First-principles data

With LDA, we obtain for YSc2InN in P4/mmm (+1.5% uniaxial strain along [110]) a density of states within about 0.2 eV of the Fermi level of 0.439 states/eV per atom, an energy relative to the unstrained cell of 2.806 meV/atom and a uniaxial stress, positive in tension of 3.339 GPa.